{"formula": "reconstructed bare monoclinic HfO2(001) with O then replaced by 2 F at 2.8 per nm²", "case": "recoil ejection of Hf from the surface, 0 K, 1.06 nm² cell, Hf kicked outward along the normal, 4 Hf-O and 2 Hf-F bonds to the surface, 1.21 Å below the topmost atom", "xc": "DFT (r2SCAN)", "average Hf-O bond length to the surface before the kick [Å]": 2.11, "average Hf-F bond length to the surface before the kick [Å]": 2.08, "initial Bader charge of the Hf recoil atom [e]": 2.64, "average Bader charge on the bonded F neighbours prior to recoil [e]": -0.73, "average Bader charge on the bonded O neighbours prior to recoil [e]": -1.30}